{"formula": "Co2RhAl3", "sg": "Cmmm", "xc": "DFT-HSE06", "remark": "without LO-TO splitting", "maximum zone-center phonon frequency (no LO-TO splitting) [cm⁻¹]": 399}
{"formula": "CuAu-ordered copper aluminium diselenide", "sg": "P-4m2", "xc": "rVV10", "remark": "without LO-TO splitting", "maximum zone-center phonon frequency (no LO-TO splitting) [cm⁻¹]": 353}
{"formula": "ScCuSSe", "sg": "P3m1", "xc": "DFT-r2SCAN", "remark": "without LO-TO splitting", "maximum zone-center phonon frequency (no LO-TO splitting) [cm⁻¹]": 354}
{"formula": "Zn2STe", "sg": "P3m1", "xc": "DFT-r2SCAN", "remark": "without LO-TO splitting", "maximum zone-center phonon frequency (no LO-TO splitting) [cm⁻¹]": 327}
{"formula": "NbCr2C2", "sg": "R-3m", "xc": "DFT-r2SCAN", "remark": "without LO-TO splitting", "maximum zone-center phonon frequency (no LO-TO splitting) [cm⁻¹]": 607}
{"formula": "AgSbS", "sg": "C2/m", "case": "3 GPa", "xc": "DFT-r2SCAN", "remark": "without LO-TO splitting", "maximum zone-center phonon frequency (no LO-TO splitting) [cm⁻¹]": 295}
{"formula": "CuTlSe2", "sg": "P-4m2", "xc": "DFT-r2SCAN", "remark": "without LO-TO splitting", "maximum zone-center phonon frequency (no LO-TO splitting) [cm⁻¹]": 176}
{"formula": "lead(IV) sulfide", "sg": "Pa-3", "xc": "DFT-PBEsol", "remark": "without LO-TO splitting", "maximum zone-center phonon frequency (no LO-TO splitting) [cm⁻¹]": 483}